* Cl-covered Si(001)-2×1, strained by −3.0% in its plane, reaction H2(g) + Cl* → H* + HCl(g) (exchange with a surface group; the two bonds swap partners) at a surface Si atom, 2.22 nm² slab cell: ωB97M-V//r2SCAN+rVV10 (remark: not checked against measurements) activation barrier (from the adsorbed state) 2.37 eV, transition-state energy (relative to the separated reactants) 2.33 eV, reverse barrier (from the adsorbed products) 1.79 eV
* β-Si3N4(0001) (F: 6.0 nm⁻², NH: 6.0 nm⁻²), etch step (*N)2(*NH)SiF + CHF3(g) → (*N)2SiF2···*NH(CHF2) (CHF3 adding across the Si-N back bond (to *NH)), periodic slab with a lateral area of 1.50 nm²: RPBE//r2SCAN+rVV10 (remark: r2SCAN+rVV10 missed its lab check on barriers) activation barrier (from the adsorbed state) 4.22 eV, transition-state energy (relative to the separated reactants) 4.47 eV, reverse barrier 0.19 eV, overall barrier (largest rise from any state to a later one) 4.47 eV
* OH-terminated amorphous HfO2 (6.7 OH nm⁻²), reaction BuNH2 → C4H10N* + H* (by N-H scission; BuNH2 = butylamine), lateral cell area: 1.19 nm²: optB88-vdW//r2SCAN+rVV10 (remark: r2SCAN+rVV10 missed its lab check on barriers; a lower path may exist; one patch of a glass that a learned potential made) activation barrier (from the adsorbed state) 1.27 eV, transition-state energy (relative to the separated reactants) -0.25 eV
* Cl-covered Si(001)-2×1, reaction SiH3(g) + Cl* → SiH3Cl(g) (abstraction by a radical) at a surface Ge atom next to Ge, 2.36 nm² slab cell: RPBE//r2SCAN+rVV10 (remark: r2SCAN+rVV10 missed its lab check on barriers; a barrierless path may exist) activation barrier (from the adsorbed state) 0.00 eV, transition-state energy (relative to the separated reactants) 0.06 eV, reverse barrier (from the adsorbed products) 1.20 eV, overall barrier (largest rise from any state to a later one, desorption included) 0.06 eV
* OH-terminated amorphous SiO2 (4.1 OH nm⁻²), reaction O-H* + butanal → O-(butanal·H)*, lateral cell area: 1.45 nm²: ωB97M-V//r2SCAN+rVV10 (remark: r2SCAN+rVV10 missed its lab check on barriers; one patch of a glass that a learned potential made; the slab has a lower form) activation barrier (from the adsorbed state) 1.41 eV, transition-state energy (relative to the separated reactants) 0.22 eV
* bare germanium (001) wafer surface, 2×1 reconstructed, reaction SiH2Cl2(g) → SiHCl2* + H* (dissociative adsorption) at neighbouring atoms of two dimers in one row (bare Ge and bare Ge), 2.56 nm² slab cell: r2SCAN+rVV10 (remark: this method missed its lab check on barriers) activation barrier (from the adsorbed state) 0.52 eV, transition-state energy (relative to the separated reactants) -0.02 eV, reverse barrier 1.46 eV, overall barrier (largest rise from any state to a later one) 0.52 eV
* bare W(110), reaction [C2H3O2]* + Hf(MeCp)2Me(OMe) → Me* + [C2H3O2]Hf(MeCp)2(OMe)* (Hf(MeCp)2Me(OMe) = methoxo(methyl)bis(methylcyclopentadienyl)hafnium) at a full inhibitor layer of acetic acid (bound by AcOH → C2H3O2* + ½ H2; 7.4 per nm²), 1.48 nm² cell: optB88-vdW//r2SCAN+rVV10 (remark: not checked against measurements; from a constrained structure, not a true saddle; its electronic state is in doubt) activation barrier (from the adsorbed state) 6.93 eV
* OH-terminated amorphous Al2O3 (7.2 OH nm⁻²), reaction O-H* + HfCp2Me2 → O-Hf(C5H5)Me2* + CpH (HfCp2Me2 = bis(cyclopentadienyl)dimethylhafnium), lateral cell area: 1.11 nm²: optB88-vdW//r2SCAN+rVV10 (remark: r2SCAN+rVV10 missed its lab check on barriers; a lower path may exist; includes a surface proton's move; one patch of a glass that a learned potential made; the slab has a lower form) activation barrier (from the adsorbed state) 0.70 eV